DFT results

Formula, Symmetry, System, Functional, Result
4H-SiC, P63mc, "nitrogen atom occupying a carbon lattice site neighboring a vacant silicon site (NC–VSi), 4H structure, net charge -2, near-Cs geometry, strictly C1", PBEsol at r²SCAN's lattice, mean distance from N to 3 Si neighbours (for the defect's N) 1.769 Å
diamond cubic Si, Fd-3m, "Bi on Si's site next to interstitial N, charge +1, Cs symmetry", RPBE at r²SCAN's lattice, "mean distance from N to 3 Si neighbours (for the defect's N, 64-site cell, one k-point) 1.745 Å"